Calculated properties

Compound & Symmetry & System & lab value & Functional & Remark & Result \\
\hline
Ir & R-3m & (10-11) surface, 11.7 Å film & Ir (Fm-3m): work function 5.3 eV (clean surface in vacuum) & PBEsol & - & WF 5.56 eV \\
Sr2Cu4AlGe3 & P-4m2 & neutral Va_Cu defect (site 2 of 3), 30-atom cell, chemical potentials of the pure elements & - & optB88-vdW & doubtful: it includes the strain energy of another functional's geometry & formation energy E_f 0.85 eV \\